[r²SCAN+SOC] monoclinic Ag6CaIn6 [C2/m, monoclinic], point defect V_{In}^0 (site 2 of 3), 26-atom cell, from the pure elements (remark: doubtful: it includes the strain energy of another functional's geometry): energy of formation = 0.98 eV
[MACE-MPA-0 (machine-learned potential)] tetragonal Br2Cl4Rb2Zr [I4/m, tetragonal]: formation energy from the elements = -1.99 eV atom⁻¹
[PET-OMat-S (machine-learned potential)] Fe2AlB2 [P4/mbm], (101) surface, 8.8 Å film: surface energy σ = 2.33 J m⁻²
[SG4] tetragonal ordered Ba0.5Ca0.5NiSi [P4mm, tetragonal], point defect Au_{Ni}, 1 in 8: mean density of states in a window of roughly ±0.4 eV centred on EF = 0.697 states/eV per atom
[PET-OMat-S (machine-learned potential)] SrCaNi3 [P3m1]: V/N = 23.4 Å³ per atom
[HSEsol] rhombohedral Cs5CuSb2 [R-3m, rhombohedral], (11-20) surface, 9.5 Å film: VBM depth below vacuum = 2.25 eV
[PBEsol] In4AlP5 [I-4m2]: stiffness matrix element C13 = 55.41 GPa, stiffness matrix element C33 = 99.00 GPa, stiffness matrix element C44 = 45.81 GPa, isotropic Poisson ratio (VRH) = 0.289, calculated Vickers hardness (empirical relation) = 5.230 GPa, longitudinal acoustic velocity (polycrystalline average) = 5.163 km/s
[LDA] hexagonal AsMgRu [P-62m, hexagonal], (10-10) surface, 11.6 Å film: mean density of states in a window of roughly ±0.2 eV centred on EF = 0.610 states/eV per atom
[PBEsol] CV2 [P-3m1], Cl substituting for C, 1 in 9 (remark: doubtful): ΔE_sub = 2.46 eV
[HSE06] ZrTi4Ir [C2/m], Ag substituting for Ti (13-fold site), 1 in 24: mean density of states in a window of roughly ±0.4 eV centred on EF = 0.609 states/eV per atom
[SevenNet-0 (machine-learned potential)] monoclinic AgAuCd4Ga2O8 [C2, monoclinic]: Γ-point frequency of the computational cell's topmost phonon branch = 581.8 cm^-1
[r²SCAN] BaSr [I41/amd], (110) surface, 10.1 Å film: surface energy σ = 0.36 J m⁻²